DFT results

Mg3Se2S (Cc), Cr on Mg's site / r2SCAN+rVV10, against HSE06's band edges / depth of Cr's deepest level: 1.45 eV / defect's donor level, below the conduction-band bottom: 2.40 eV / defect's acceptor level, above the valence-band top: 2.96 eV